Within binary-encounter-Bethe (BEB) theory on G0W0 levels//ωB97X-D3(BJ), gaseous Mo(CO)6 (name: hexacarbonylmolybdenum) (remark: not checked against measurements) is found to have a total electron-impact ionization cross section at 70 eV of 23.2 Å², a total electron-impact ionization cross section at 100 eV of 23.5 Å², a total electron-impact ionization cross section at 200 eV of 19.8 Å², a total electron-impact ionization cross section at 500 eV of 12.2 Å² and a total electron-impact ionization cross section at 1000 eV of 7.56 Å².